{"compound": "ZnP2S3", "space_group": "P-1", "method": "r2SCAN+rVV10", "ρ [g/cc]": 3.03, "ΔE vs. competing phases [meV/atom]": 29, "cohesion energy [eV/atom]": 3.42}
{"compound": "GaCsS2-mC16", "system": "temperature: 300", "method": "Boltzmann equation in PET-MAD, on a structure that the potential relaxed and DFT didn't", "fractional contribution of the wave-like channel to κph at T = 300 K from the BTE using a machine-learning potential (MLP) [%]": 6, "four-phonon scattering rate normalized to the total rate for heat-carrying phonons at 300 K (BTE with MLP force constants) [%]": 17, "phonon mean free path at 50% cumulative lattice thermal conductivity at 300 K (BTE, machine-learning potential) [nm]": 8.1}
{"compound": "OsCa2H6", "space_group": "Fm-3m", "method": "PBEsol, Reuss's bound at 300 K", "PBEsol Reuss bulk modulus KR at 300 K [GPa]": 56}
{"compound": "HfRaN2", "space_group": "P4/nmm", "method": "r2SCAN", "total magnetic moment per atom [μB per atom]": 0.00}
{"compound": "ScKSeS", "space_group": "R3m", "method": "perturbation theory for the dielectric response (r2SCAN)", "high-frequency relative permittivity used in polaron modelling": 5.52}
{"compound": "AlGa4GeSb4", "space_group": "I-4", "method": "r2SCAN", "ρ [g/cc]": 5.18, "ΔE vs. competing phases [meV/atom]": 31, "cohesion energy [eV/atom]": 3.06, "N(EF) [per eV per atom]": 0.27}
{"compound": "tetragonal HgAg2I4", "method": "an independent-particle absorption spectrum (r2SCAN+rVV10, shifted to HSE06's gap)", "photon energy at which the absorption coefficient reaches 1 μm⁻¹ [eV]": 2.24, "independent-particle electronic dielectric constant": 5.18, "polarization-dependent absorption edge shift [eV]": 0.06, "calculated absorption onset relative to the band gap [eV]": 0.03}
{"compound": "ScSeBr", "space_group": "Pmmn", "method": "HSE06+D3", "calculated minimum vertical gap between the valence and conduction bands [eV]": 2.30, "ρ [g/cc]": 4.43, "ΔE vs. competing phases [meV/atom]": 11}